First-principles data

| Formula | Symmetry | Case | Theory | Result |
|---|---|---|---|---|
| SnPbSeTe | P4/nmm | (100) surface, 6.6 Å film | PBEsol | γ_surf 0.46 J/m² |
| MnNiCl4 | - | nanosheet | PBE | ionization energy 6.19 eV |